Computed values

- ZrO<sub>2</sub>(110) [Pca2<sub>1</sub>] with a ZnTe(110) [F-43m] overlayer, lattice match 2: r2SCAN+rVV10 with HSE06 band edges hole barrier from ZnTe into ZrO<sub>2</sub> 3.20 eV, electron barrier from ZrO<sub>2</sub> into ZnTe -0.270 eV
- La<sub>3</sub>Ni<sub>6</sub>Zn<sub>5</sub> (space group Immm): r²SCAN B<sub>0</sub> 92 GPa
- LaPd<sub>3</sub>(110) [Pm-3m] on LiOH(001) [P4/nmm]: r2SCAN+rVV10 shortest interatomic distance across the interface 2.17 angstrom, interfacial dipole shift 1.84 eV
- ZrRh<sub>3</sub>(100) [Pm-3m] deposited on BaCu<sub>2</sub>O<sub>2</sub>(001) [I4<sub>1</sub>/amd], lattice match 2: r2SCAN+rVV10 with HSE06 band edges (remark: this method failed a lab check: a barrier's change between two metals on one substrate) electron injection barrier 0.301 eV, hole injection barrier 2.28 eV
- C<sub>3</sub>CrSc<sub>2</sub> (space group Pbam): r²SCAN net magnetization 0.18 μB per atom
- WC(11-20) [P-6m2] on AlGa<sub>3</sub>N<sub>4</sub>(010) [Cm] [wurtzite (11-20)]: r2SCAN+rVV10 shortest interatomic distance across the interface 1.56 angstrom, interfacial dipole shift 1.37 eV
- amorphous Hf<sub>0.6</sub>Al<sub>0.4</sub>O<sub>1.8</sub>/4H-SiC gate stack: dielectric-dependent PBE0 (remark: a learned potential made the glass) theoretical E<sub>g</sub> of the dielectric 6.58 eV
- CuTi/amorphous HfO<sub>2</sub> interface: r²SCAN (remark: a learned potential made the glass; this method failed a lab check: effective work function on HfO₂) eWF 3.70 eV
- Al<sub>2</sub>Tl<sub>2</sub>Y<sub>5</sub> (space group Cmce): r²SCAN relative mass increase Δm/m<sub>0</sub> for the first Mg uptake step 8.0 %
- CoSi<sub>2</sub>(110) [Fm-3m] on HoAs(100) [Fm-3m]: r2SCAN+rVV10 separation work 1.64 J/m^2, shortest interatomic distance across the interface 2.50 angstrom, contact potential 0.968 eV
- BeS(111)A [F-43m] with a LaOF(101) [P4/nmm] overlayer, lattice match 3: r2SCAN+rVV10 with HSE06 band edges hole barrier from LaOF into BeS -2.05 eV, electron barrier from BeS into LaOF 0.264 eV
- InBO<sub>3</sub>(10-14) [R-3c] with a ZrO<sub>2</sub>(001) [P4<sub>2</sub>/nmc] overlayer: r2SCAN+rVV10 with HSE06 band edges hole barrier from ZrO<sub>2</sub> into InBO<sub>3</sub> -0.0712 eV, electron barrier from InBO<sub>3</sub> into ZrO<sub>2</sub> 0.861 eV
- SrNb<sub>2</sub>O<sub>6</sub>(010) [P2<sub>1</sub>/c] with an AlGaAs<sub>2</sub>(112) [P-4m2] [zincblende (110)] overlayer: r2SCAN+rVV10 with HSE06 band edges hole barrier from AlGaAs<sub>2</sub> into SrNb<sub>2</sub>O<sub>6</sub> 3.58 eV, electron barrier from SrNb<sub>2</sub>O<sub>6</sub> into AlGaAs<sub>2</sub> 0.820 eV
- K<sub>2</sub>MgH<sub>4</sub>(001) [I4/mmm] on V<sub>2</sub>MoO<sub>8</sub>(100) [Cmm2]: r2SCAN+rVV10 separation work 1.27 J/m^2, shortest interatomic distance across the interface 1.86 angstrom, interfacial dipole shift -3.46 eV
- GaSb(110) [F-43m] on MgH<sub>2</sub>(100) [P4<sub>2</sub>/mnm]: r2SCAN+rVV10 separation work 0.608 J/m^2, shortest interatomic distance across the interface 1.73 angstrom, interfacial dipole shift 0.420 eV
- Im-3m Nb(110) on Pmn21 Cu2ZnSiS4(010): r2SCAN+rVV10 with HSE06 band edges (remark: this method failed a lab check: a barrier's change between two metals on one substrate) electron injection barrier 1.40 eV, hole injection barrier 1.30 eV
- Nb<sub>2</sub>V (105) surface (space group I4/mmm): r²SCAN vacuum work function 4.02 eV
- YSb(100) [Fm-3m] deposited on K<sub>2</sub>PdCl<sub>6</sub>(100) [Fm-3m]: r2SCAN+rVV10 with HSE06 band edges (remark: this method failed a lab check: a barrier's change between two metals on one substrate) electron injection barrier 0.467 eV, hole injection barrier 1.67 eV
- LaOBr/SnS<sub>2</sub> bilayer: r2SCAN+rVV10 interlayer binding energy per unit area 10.8 meV/Å^2, interlayer distance 3.44 angstrom, dipole-induced potential step at the interface -0.0453 eV
- NbFeSb(110) [F-43m] with a K<sub>2</sub>SO<sub>4</sub>(010) [Pnma] overlayer: r2SCAN+rVV10 with HSE06 band edges hole barrier from K<sub>2</sub>SO<sub>4</sub> into NbFeSb -4.37 eV, electron barrier from NbFeSb into K<sub>2</sub>SO<sub>4</sub> 1.96 eV
- ZrSiTe contact to single-layer Bi<sub>2</sub>Te<sub>3</sub>: r2SCAN+rVV10 with HSE06 band edges (remark: this method failed a lab check: a barrier's change between two contacts, against spectra) hole injection barrier 0.750 eV
- Si(110) [Fd-3m] with a CdF<sub>2</sub>(110) [Fm-3m] overlayer, lattice match 2: r2SCAN+rVV10 with HSE06 band edges hole barrier from CdF<sub>2</sub> into Si -4.52 eV, electron barrier from Si into CdF<sub>2</sub> -0.408 eV [measured: the interface of Si with CdF2: conduction band offset = 0.6 eV (Si's edge is the higher, film, across a thin CaF2 layer on Si(111), XPS)]
- Cmce Bi2TeO6(110) on Fm-3m BaO(100), fit 2: r2SCAN+rVV10 separation work 0.888 J/m^2, shortest interatomic distance across the interface 2.11 angstrom, interfacial dipole shift 1.67 eV
- TiAl<sub>3</sub>(112) [I4/mmm] deposited on HfO<sub>2</sub>(210) [Pca2<sub>1</sub>]: r2SCAN+rVV10 with HSE06 band edges (remark: this method failed a lab check: a barrier's change between two metals on one substrate) electron injection barrier 1.98 eV, hole injection barrier 4.06 eV
- Os(0001) deposited on Al<sub>2</sub>O<sub>3</sub>(100) (β-gallia type): r2SCAN+rVV10 with HSE06 band edges electron injection barrier 2.52 eV
- SnO<sub>2</sub>(101) [P4<sub>2</sub>/mnm] with a Sb<sub>2</sub>Te<sub>3</sub>(0001) [R-3m] overlayer: r2SCAN+rVV10 with HSE06 band edges hole barrier from Sb<sub>2</sub>Te<sub>3</sub> into SnO<sub>2</sub> 2.87 eV, electron barrier from SnO<sub>2</sub> into Sb<sub>2</sub>Te<sub>3</sub> 0.233 eV
- InNbO<sub>4</sub>(110) [P2/c] with a CaBr<sub>2</sub>(110) [Pnnm] overlayer: r2SCAN+rVV10 with HSE06 band edges hole barrier from CaBr<sub>2</sub> into InNbO<sub>4</sub> 1.47 eV, electron barrier from InNbO<sub>4</sub> into CaBr<sub>2</sub> 2.49 eV
- FeRh(110) [Pm-3m] deposited on XeF<sub>2</sub>(101) [I4/mmm]: r2SCAN+rVV10 with HSE06 band edges (remark: this method failed a lab check: a barrier's change between two metals on one substrate) electron injection barrier 2.96 eV, hole injection barrier 0.919 eV
- CuGaS<sub>2</sub>(101) [I-42d] with a Pr<sub>2</sub>O<sub>2</sub>S(01-11) [P-3m1] overlayer: r2SCAN+rVV10 with HSE06 band edges (remark: 4f levels left out) hole barrier from Pr<sub>2</sub>O<sub>2</sub>S into CuGaS<sub>2</sub> -0.769 eV, electron barrier from CuGaS<sub>2</sub> into Pr<sub>2</sub>O<sub>2</sub>S 0.923 eV
- Fm-3m HfO2(110) on R3m BaTiO3(11-20): r2SCAN+rVV10 with HSE06 band edges hole barrier from HfO<sub>2</sub> into BaTiO<sub>3</sub> 0.115 eV, electron barrier from BaTiO<sub>3</sub> into HfO<sub>2</sub> 1.88 eV
- Mg(10-10) [P6<sub>3</sub>/mmc] deposited on As<sub>2</sub>Te<sub>3</sub>(100) [C2/m]: r2SCAN+rVV10 with HSE06 band edges (remark: this method failed a lab check: a barrier's change between two metals on one substrate) electron injection barrier 0.130 eV, hole injection barrier 0.535 eV
- CsAuCl<sub>3</sub>(112) [I4/mmm] with a Dy<sub>2</sub>O<sub>3</sub>(110) [Ia-3] overlayer: r2SCAN+rVV10 with HSE06 band edges (remark: 4f levels left out) hole barrier from Dy<sub>2</sub>O<sub>3</sub> into CsAuCl<sub>3</sub> -0.146 eV, electron barrier from CsAuCl<sub>3</sub> into Dy<sub>2</sub>O<sub>3</sub> 4.51 eV